DFT results

| Crystal | Case | Functional | Remark | E$_{th}$ (thermochemical, 0 K) [eV] |
|---|---|---|---|---|
| the gas-phase dissociative electron attachment e⁻ + RhCp(thf) → RhCp⁻ + THF | thf: tetrahydrofuran | r2SCAN-D4//ωB97X-D3(BJ) | not checked against measurements | 0.12 |
| the gas-phase dissociative electron attachment e⁻ + MeCH=NH → CH3CNH⁻ + H | parent molecule: ethanimine | PBE0-D3(BJ)//ωB97X-D3(BJ) | not checked against measurements | 3.60 |
| the gas-phase dissociative electron attachment e⁻ + InCl2I → InCl2⁻ + I | - | B2GP-PLYP-D3(BJ)//ωB97X-D3(BJ) | not checked against measurements | -0.70 |
| gas-phase dissociative ionization e⁻ + SnH(OMe) → SnH⁺ + OCH3 + 2 e⁻ | - | B2GP-PLYP-D3(BJ)//ωB97X-D3(BJ) | not checked against measurements | 10.59 |
| CClI⁺ + Br + 2e⁻ channel in electron ionization of gaseous CClBrI | - | CCSD(T)//ωB97X-D3(BJ) | not checked against measurements | 10.87 |
| gas-phase dissociative ionization e⁻ + MoO2Cl(NEt2) → MoOCl(NEt2) + O⁺ + 2 e⁻ | - | B2GP-PLYP-D3(BJ)//ωB97X-D3(BJ) | not checked against measurements; a ground state's spin is unsure | 20.54 |
| Cl⁻ formation from gaseous TaCl$_4$(OCH$_2$CF$_3$) by electron-induced ion-pair dissociation, leaving TaCl$_3$(OCH$_2$CF$_3$)⁺ | - | PBE0-D3(BJ)//ωB97X-D3(BJ) | not checked against measurements | 7.01 |
| gas-phase ion-pair formation e⁻ + Ir(MeCp) → Ir⁻ + MeCp⁺ + e⁻ | - | B2GP-PLYP-D3(BJ)//ωB97X-D3(BJ) | not checked against measurements; a ground state's spin is unsure | 9.42 |
| gas-phase dissociative ionization e⁻ + TiCl4(SMe2) → TiCl3(SMe2)⁺ + Cl + 2 e⁻ | - | B2GP-PLYP-D3(BJ)//ωB97X-D3(BJ) | not checked against measurements | 10.39 |
| GeCl$_2$(OSiH$_3$)⁺ + Cl + 2e⁻ channel in electron ionization of gaseous GeCl$_3$(OSiH$_3$) | - | ωB97M-V//ωB97X-D3(BJ) | not checked against measurements | 11.97 |
| dissociative electron capture by gaseous GeH$_2$(OH)$_2$ to give GeH(OH)$_2$ + H⁻ | - | ωB97M-V//ωB97X-D3(BJ) | not checked against measurements | 2.70 |
| electron-induced dipolar dissociation (DD) of an isolated Mo(NH$_2$) molecule into Mo⁺ and [NH$_2$]⁻ | - | r2SCAN-D4//ωB97X-D3(BJ) | not checked against measurements; a structure keeps a stray imaginary mode | 9.54 |
| gas-phase ion-pair formation e⁻ + InMe2I → InMeI⁺ + CH3⁻ + e⁻ | - | ωB97M-V//ωB97X-D3(BJ) | not checked against measurements | 9.27 |
| electron-induced loss of a singly charged chlorine cation from gas-phase BClI leaving neutral BI and 2 free electrons | - | CCSD(T)//ωB97X-D3(BJ) | not checked against measurements | 16.45 |
| gas-phase dissociative ionization e⁻ + CrO2Me2 → CrO2Me⁺ (rearranged) + CH3 + 2 e⁻ | - | B2GP-PLYP-D3(BJ)//ωB97X-D3(BJ) | not checked against measurements; the double hybrid and the other functionals disagree; spin-contaminated | 11.63 |
| the gas-phase dissociative electron attachment e⁻ + GeCl3(OPh) → GeCl3 + OPh⁻ | - | B2GP-PLYP-D3(BJ)//ωB97X-D3(BJ) | not checked against measurements | 0.71 |
| the gas-phase dissociative ionization e⁻ + HfCpCl → HfCl + Cp⁺ + 2 e⁻ | - | ωB97M-V//ωB97X-D3(BJ) | not checked against measurements; a ground state's spin is unsure; spin-contaminated | 12.95 |
| the gas-phase dissociative electron attachment e⁻ + GeF3(NH2) → GeF2(NH2)⁻ + F | - | r2SCAN-D4//ωB97X-D3(BJ) | not checked against measurements | 2.58 |
| the gas-phase dissociative electron attachment e⁻ + CoCp(NH3) → Co(NH3)⁻ (as loosely held pieces) + Cp | - | r2SCAN-D4//ωB97X-D3(BJ) | not checked against measurements | 3.19 |
| the gas-phase ion-pair formation e⁻ + CH2C≡CH → C2H⁻ + CH2⁺ + e⁻ | parent molecule: propargyl radical | CCSD(T)//ωB97X-D3(BJ) | not checked against measurements | 13.55 |
| gas-phase dissociative electron attachment e⁻ + WF6(NHMe2) → WF6⁻ + HNMe2 | - | ωB97M-V//ωB97X-D3(BJ) | not checked against measurements | -2.52 |
| gas-phase dissociative ionization e⁻ + IrCp(C2H4) → IrCp + C2H4⁺ + 2 e⁻ | - | PBE0-D3(BJ)//ωB97X-D3(BJ) | not checked against measurements | 13.23 |
| the gas-phase dissociative electron attachment e⁻ + In(SH)2 → In(SH) + SH⁻ | - | B2GP-PLYP-D3(BJ)//ωB97X-D3(BJ) | not checked against measurements | -0.85 |
| gas-phase dissociative electron attachment e⁻ + Mo(NtBu)2Br2 → Mo(NtBu)2Br⁻ + Br | - | r2SCAN-D4//ωB97X-D3(BJ) | not checked against measurements | 2.23 |
| electron-induced dipolar dissociation of gaseous BCl$_2$(NCO) into BCl$_2$⁺ and NCO⁻ | - | r2SCAN-D4//ωB97X-D3(BJ) | not checked against measurements | 9.58 |
| gas-phase dissociative electron attachment e⁻ + GaMe(OSiH3) → Ga(OSiH3) + CH3⁻ | - | r2SCAN-D4//ωB97X-D3(BJ) | not checked against measurements | 0.93 |
| AlI$_2$⁺ + F + 2e⁻ channel in electron ionization of gaseous AlFI$_2$ | - | ωB97M-V//ωB97X-D3(BJ) | not checked against measurements | 13.61 |
| the gas-phase dissociative ionization e⁻ + SiMe(NHMe) → Si(NHMe)⁺ + CH3 + 2 e⁻ | - | ωB97M-V//ωB97X-D3(BJ) | not checked against measurements | 9.63 |
| gas-phase electron-impact dissociative ionization MgCl(SH) + e⁻ → SH⁺ + MgCl + 2e⁻ | - | B2GP-PLYP-D3(BJ)//ωB97X-D3(BJ) | not checked against measurements | 13.74 |
| gas-phase dissociative ionization e⁻ + Ru(C6H6)(chd) → Ru(C6H6)⁺ + chd + 2 e⁻ | chd: 1,3-cyclohexadiene | r2SCAN-D4//ωB97X-D3(BJ) | not checked against measurements | 10.01 |
| gas-phase dissociative ionization e⁻ + InH2(NEt2) → InH(NEt2) + H⁺ + 2 e⁻ | - | CCSD(T)//ωB97X-D3(BJ) | not checked against measurements | 16.64 |
| dissociative electron attachment to gas-phase CFClI$_2$ yielding CFI$_2$⁻ + Cl | - | r2SCAN-D4//ωB97X-D3(BJ) | not checked against measurements | 0.47 |